Task: estimate the DFT (PBEsol) result for ScAsO4 (space group Cmcm).
Answer: enthalpy of formation -2.29 eV/atom

Q: What does DFT (r2SCAN) give for a Cd dopant on a Co site (Cd(Co)) in Mn₂FeCoN₄ (space group I4̄, no. 82) (1-in-4 replacement)?
A: The cell parameter a is 4.275 angstrom, the lattice parameter c is 8.469 angstrom, the doped-site bond distance d_avg, averaged over the 4 nearest neighbours is 2.151 angstrom and the ΔV_atom/V_atom is 3.196 %.

Q: What does r2SCAN+SOC give for Mo₄C₃ (112̄0) (space group R3m, no. 160) (film thickness 6.0 Å) (remark: doubtful: it includes the strain energy of another functional's geometry)?
A: The γ_surf is 2.62 J/m^2.

Task: estimate the hybrid DFT (HSE06) result for Sr3TaNbO8 (space group R3m).
Answer: mean atomic volume 15.9 Å³/atom

Task: estimate the HISS+SOC result for Rh2In2Sn (space group P-3m1).
Answer: electronic density of states near the Fermi level (within about 0.2 eV) 0.324 states/eV per atom

Q: What does vdW-DF-cx give for a Cu dopant on a Rh site (Cu(Rh)) in MoIr₂Rh (space group Cmcm, no. 63) (1-in-8 replacement)?
A: The electronic density of states near the Fermi level (within about 0.4 eV) is 0.722 states/eV per atom.

Q: What does DFT (PBEsol) give for the (11-20) surface of SrMgCu2Zn2 (space group P-3m1) (6.4 Å film) (remark: doubtful)?
A: The electronic density of states near the Fermi level (within about 0.2 eV) is 0.668 states/eV per atom.

Task: estimate the DFT (PBEsol) result for a Sb dopant on a S site (Sb(S)) (site 2 of 2) in Cd₄S₃Te (space group P4̄m2, no. 115) (1-in-12 replacement) (remark: doubtful).
Answer: net spin magnetic moment per cell 0.330 μ_B and maximum atom-resolved spin moment 0.099 μ_B

Q: What does WC give for NbWMo2Si2Ge6 (space group Imm2) (remark: doubtful: it includes the strain energy of another functional's geometry)?
A: The enthalpy of formation is -0.23 eV/atom.

Task: estimate the hybrid DFT (HSE06) result for Au₈CuSn₂ (space group Immm, no. 71).
Answer: electronic density of states near the Fermi level (within about 0.4 eV) 0.253 states/eV per atom

Q: What does DFT (PBEsol) give for a neutral Te monovacancy (V(Te)) (site 1 of 2) in Y₈Bi₃SbTe₄ (space group R3̄m, no. 166) (pure-element reservoirs, 32-atom supercell)?
A: The formation enthalpy is 3.75 eV.

Q: What does GAM give for Pb₃Sn₂Se₅ (space group Immm, no. 71) (remark: doubtful: it includes the strain energy of another functional's geometry)?
A: The enthalpy of formation is -0.35 eV/atom.

Q: What does DFT (r2SCAN) give for CdHg₄Te₅ (space group Imm2, no. 44)?
A: The cell parameter a is 4.651 angstrom, the b-axis length is 23.23 angstrom, the lattice parameter c is 6.564 angstrom, the density is 7.272 g/cm3, the average distance from each atom to its closest neighbor is 2.842 angstrom and the shortest interatomic distance is 2.839 angstrom.

Q: What does r2SCAN+rVV10 give for B substituting for Si (site 4 of 8) in SnGeSi4 (space group Pm) (1 in 16) (remark: doubtful)?
A: The ΔE_sub is 0.78 eV.

Task: estimate the DFT (r2SCAN) result for the (110) surface of TiNiAg (space group I4mm) (13.4 Å film).
Answer: E_vac − EF 4.49 eV

Q: What does WC give for the (110) surface of BaAu2Si (space group I41/amd) (3.8 Å film)?
A: The CBM depth below vacuum is 3.36 eV.